Calculated properties

formula  symmetry  system  method  remark  result  experimental value
(010)-oriented orthorhombic niobium nickel germanide NbNiGe surface  Pnma  5.6 Å film  r2SCAN meta-GGA  -  E$_{surf}$ 2.4 J/m2  -
cubic ordered FeCo$_2$Si$_{0.75}$Ge$_{0.25}$  Pm$\bar{3}$m  -  PET-OMat-S (machine-learned potential)  -  formation energy from the elements -0.3 eV per atom  -
Sc2IrPt  P4/mmm  (110) surface, 9.1 Å film  HISS  doubtful: it includes the strain energy of another functional's geometry  E$_{surf}$ 1.7 J/m2  -
(11$\bar{2}$0)-oriented rhombohedral zirconium carbide Zr$_3$C$_2$ surface  R$\bar{3}$m  8.3 Å film  DFT-LDA  -  mean density of states in a window of roughly ±0.2 eV centred on E$_F$ 0.621 states/eV per atom  -
monoclinic Co-Cu-Al compound CoCu$_2$Al$_8$  C2/m  -  DFT (PBEsol)  -  atomic volume 15 Å³/atom  -
rhombohedral BiKSSe  R3m  -  DFT (PBEsol)  -  lowest zone-center optical phonon frequency (negative if imaginary) 70.72 cm⁻¹  -
B2 AlFe  -  -  r2SCAN meta-GGA  -  unit-cell edge length a 2.849 angstrom  a = 2.9 Å (B2, κ2 phase in aluminium bronze)
(11$\bar{2}$0)-oriented rhombohedral strontium phosphide Sr$_2$P surface  R$\bar{3}$m  8.8 Å film  DFT (PBEsol)  -  E$_{surf}$ 0.6 J/m2  -
tetragonal Ru-Al compound RuAl$_2$  I4/mmm  beryllium on the aluminum site, 1 in 18  WC  doubtful: it includes the strain energy of another functional's geometry  ΔE$_{sub}$ 0.8 eV  -
In2Ga3Sb5  I-4m2  neutral In vacancy, 30-atom cell  r2SCAN meta-GGA  -  avg. 1NN radial relaxation around the defect (+ outward, − inward) -0.399 angstrom; largest host-atom relaxation distance 0.464 angstrom  -
rhombohedral nickel rhodium fluoride NiRhF$_6$  R$\bar{3}$  -  optB88-vdW  -  computed HOMO-LUMO gap 0.000 eV  -
hexagonal La-Cr-Al compound La$_2$CrAl$_3$  P6$_3$/mmc  -  MACE-MPA-0 (machine-learned potential)  without LO-TO splitting  highest optical phonon frequency at Γ 255 cm⁻¹  -